{"compound": "an O vacancy with added 2 H near the interface of amorphous Al2O3 on amorphous SiO2", "system": "1.2 Å into the amorphous Al2O3 from interface 1", "method": "HSE06", "remark": "one site in one model; a metastable level; the passivant doesn't stay bonded at the defect; includes a wider rearrangement of the stack; an unsure charge correction; this method missed its lab check", "transition level above valence band of amorphous Al2O3 (+4/+3) [eV]": 3.40, "transition level above valence band of amorphous Al2O3 (+3/+2) [eV]": 1.55}